DFT results

MgIn₃Sn₂ (space group No. 65) / r2SCAN / density of states at the Fermi level with spin-orbit coupling 0.43 per eV per atom
Ti2IrPdGa2 (space group P-6m2) / r2SCAN / density of states at the Fermi level with spin-orbit coupling 0.70 per eV per atom